[PBEsol] barium gallium silicide Ba3Ga2Si2 in #12, Al_Si, substituted fraction x = 1/10 (remark: doubtful: it relaxed to a cell whose proportions differ from the given one's by over 8%): D(E) averaged from about 0.4 eV below to about 0.4 eV above EF = 0.554 states/eV per atom
[LDA] Nb-Cr-Mn compound Nb2CrMn in #123, neutral V_Cr, supercell size: 32 atoms: D(E) averaged from about 0.4 eV below to about 0.4 eV above EF = 0.836 states/eV per atom
[r2SCAN+D3(BJ)] Sc2HfZr4Ti in P4/mmm, neutral He interstitial, 32-atom cell: D(E) averaged from about 0.4 eV below to about 0.4 eV above EF = 1.302 states/eV per atom
[r2SCAN] lanthanum silver copper arsenide La2AgCu3As4 in #21, Ge_As (site 2 of 3), substituted fraction x = 1/12: D(E) averaged from about 0.4 eV below to about 0.4 eV above EF = 0.184 states/eV per atom
[WC] Nb-Pt-Ag compound Nb6PtAg in #200, Au_Pt, substituted fraction x = 1/4: D(E) averaged from about 0.4 eV below to about 0.4 eV above EF = 1.096 states/eV per atom
[r2SCAN] famatinite Cu3SbS4 in #121, Ta_Sb, substituted fraction x = 1/4: D(E) averaged from about 0.4 eV below to about 0.4 eV above EF = 0.235 states/eV per atom
[vdW-DF-cx] yttrium iridium antimonide Y5Ir2Sb in #140, La_Y (3-fold site), x_La = 5%: D(E) averaged from about 0.4 eV below to about 0.4 eV above EF = 0.877 states/eV per atom
[LDA+SOC] hafnium niobium aluminum carbide HfNb7Al2C6 in #156, B_C (site 6 of 6), x_B = 16.7%: D(E) averaged from about 0.4 eV below to about 0.4 eV above EF = 0.265 states/eV per atom
[SG4] niobium tungsten oxide Nb3WO6 in #1, neutral V_O (site 1 of 2), supercell size: 30 atoms (remark: doubtful: the cells may differ in a second way, such as a distortion that only some of them made, so their differences needn't come from the stated change): D(E) averaged from about 0.4 eV below to about 0.4 eV above EF = 0.480 states/eV per atom
[PBEsol] Sc-Ta-Co compound Sc3TaCo4 in #123: D(E) averaged from about 0.4 eV below to about 0.4 eV above EF = 0.730 states/eV per atom, spin polarization around the Fermi energy = 10.61 %, largest on-site spin moment = 0.556 μ_B
[HSE12s] Ce-Pd-Al-In compound CePd2Al2In6 in #12: D(E) averaged from about 0.4 eV below to about 0.4 eV above EF = 0.233 states/eV per atom, spin polarization around the Fermi energy = 0.18 %, largest on-site spin moment = 1.020 μ_B
[r2SCAN+SOC] Ag-Zn compound Ag4Zn3 in #191, Au_Ag (14-fold site), x_Au = 25% (remark: doubtful: the cells may differ in a second way, such as a distortion that only some of them made, so their differences needn't come from the stated change): D(E) averaged from about 0.4 eV below to about 0.4 eV above EF = 0.300 states/eV per atom